DFT results

crystal  space group  case  functional  remark  electron effective mass m* [m_0]
α-PtO2  P-3m1, trigonal  atomically thin sheet, 1 ML  r²SCAN+D3(BJ)  -  1.41
ScGe2SbSe5  P3m1  -  LDA  doubtful  0.55
Cr2I2ClBr3  -  sheet  GGA-PBE  doubtful  3.95
Mo1 Se4 W1  Pmma, orthorhombic  atomically thin sheet, 1 ML  optB88-vdW  doubtful  0.68
As1 Ga3 In1 P3  P1, triclinic  -  GGA-PBEsol  -  0.07
Br1 Cl3 Ni2  C2/m, monoclinic  atomically thin sheet, 2-layer stack  LDA  doubtful  1.32
BaSrTi2O6  Fm-3m  -  GGA-PBEsol  -  0.55
Ag3 Na1 O12 Sb2 Ta2  R3, rhombohedral  -  GGA-PBEsol  -  0.48